Ta3Mo2CrN6 [C2/m], -1.5% biaxial strain in the (001) plane by r2SCAN -> density of states within about 0.4 eV of the Fermi level 0.342 states/eV per atom
CoMnFeS4 [Imma] by WC (remark: not the ground state) -> density of states within about 0.4 eV of the Fermi level 0.843 states/eV per atom, spin polarisation near the Fermi level -41.54 %, largest spin moment on one atom 2.708 μB
Sb [Cmce] by LDA -> density of states within about 0.4 eV of the Fermi level 0.270 states/eV per atom
Co3Pd [Imm2], no spin by LDA -> density of states within about 0.4 eV of the Fermi level 2.536 states/eV per atom
rock-salt InN [Fm-3m] by PBEsol -> density of states within about 0.4 eV of the Fermi level 0.045 states/eV per atom
chromium orthoniobate [Cmmm], spins alternating (010) planes by PBE -> density of states within about 0.4 eV of the Fermi level 0.170 states/eV per atom, largest spin moment on one atom 2.326 μB, energy relative to the ferromagnetic start 1.54 meV per Cr atom
HfZr3Nb2N6 [P3m1], +1% biaxial strain in the (0001) plane by r2SCAN -> density of states within about 0.4 eV of the Fermi level 0.374 states/eV per atom, mean in-plane stress, positive in tension 4.478 GPa
HfFe2AlSb [P4mm] by PBE -> density of states within about 0.4 eV of the Fermi level 0.842 states/eV per atom, largest spin moment on one atom 2.339 μB